Computed values

Formula; Space group; Case; Functional; Remark; Result
CsCl-type RuSi; Pm-3m; under uniaxial strain of +0.75% in the [110] direction; DFT (PBE); -; "energy relative to the unstrained structure 0.403 meV/atom; uniaxial tensile stress (negative in compression) 1.520 GPa"
tetragonal Cd2STe; P-4m2; +0.75% isotropic strain within the (001) plane; Stillinger-Weber (force field); -; "energy relative to the unstrained structure 0.747 meV/atom; average in-plane stress (tensile positive) 0.549 GPa"
half-Heusler LiAlSi; -; +2% isotropic strain within the (110) plane; DFT (PBEsol); -; "energy relative to the unstrained structure 6.293 meV/atom; average in-plane stress (tensile positive) 2.874 GPa"
zinc-blende AlP; F-43m; -0.8% biaxial strain in the (110) plane; PET-OMAD-S (machine-learned potential); -; "energy relative to the unstrained structure 1.330 meV/atom; average in-plane stress (tensile positive) -1.313 GPa"
wurtzite ZnO; P6_3mc; under uniaxial strain of +2% in the [0001] direction; PBEsol+D3; -; "energy relative to the unstrained structure 1.828 meV/atom; uniaxial tensile stress (negative in compression) 2.208 GPa"
rhombohedral KO3Br; R3m; +3.6% biaxial (0001) strain at constant perpendicular cell length; DFT-LDA; -; "energy relative to the unstrained structure 9.473 meV/atom; average in-plane stress (tensile positive) 2.480 GPa"
cristobalite-like BPO4; -; +1.5% biaxial (001) strain at constant perpendicular cell length; DFT-LDA; -; "energy relative to the unstrained structure 1.570 meV/atom; average in-plane stress (tensile positive) 1.603 GPa"
cubic KTaO3; -; -1% isotropic strain within the (001) plane; DFT (PBE); -; "energy relative to the unstrained structure 3.758 meV/atom; average in-plane stress (tensile positive) -4.959 GPa"
Al2AsSb; P-4m2; -1.2% uniaxial strain along [001]; DFT (PBEsol); -; "energy relative to the unstrained structure 0.717 meV/atom; uniaxial tensile stress (negative in compression) -0.709 GPa"
β-cristobalite SiO2; I-42d; +3% isotropic strain within the (001) plane; BKS (force field); doubtful: it relaxed to a cell whose proportions differ from the given one's by over 8%; "energy relative to the unstrained structure 12.67 meV/atom; average in-plane stress (tensile positive) 3.970 GPa"
hexagonal Li3P; P6_3/mmc; -2% isotropic strain within the (0001) plane; PBEsol+D3; -; "energy relative to the unstrained structure 5.005 meV/atom; average in-plane stress (tensile positive) -2.989 GPa"
wurtzite InN; P6_3mc; -1.6% isotropic strain within the (0001) plane; GFN1-xTB (tight binding); -; "energy relative to the unstrained structure 3.760 meV/atom; average in-plane stress (tensile positive) -2.190 GPa"
trigonal CaAlSiH; P3m1; -3% biaxial (0001) strain at constant perpendicular cell length; PBEsol+D3; -; "energy relative to the unstrained structure 21.48 meV/atom; average in-plane stress (tensile positive) -7.255 GPa"
ScInN2; P4/mmm; -1% biaxial strain in the (001) plane; DFT (PBEsol); -; "energy relative to the unstrained structure 2.968 meV/atom; average in-plane stress (tensile positive) -3.885 GPa"
alpha-Mg3Sb2; -; -1.5% isotropic strain within the (0001) plane; r2SCAN meta-GGA; -; "energy relative to the unstrained structure 4.299 meV/atom; average in-plane stress (tensile positive) -1.789 GPa"
BeZnSe2; R3m; +0.5% biaxial strain in the (0001) plane; PET-MAD-S 1.6 (machine-learned potential); -; "energy relative to the unstrained structure 0.451 meV/atom; average in-plane stress (tensile positive) 0.719 GPa"